Task: estimate the r2SCAN on HSE06 geometries result for a silicon antisite on the nitrogen site in beta-silicon nitride (net charge +2, electron spin 1/2, host N site with 3 bonds to Si averaging 1.73 Å, symmetry close to C1).
Answer: N↑ − N↓ summed over all N atoms 0.45 electrons and N↑ − N↓ summed over all Si atoms 0.55 electrons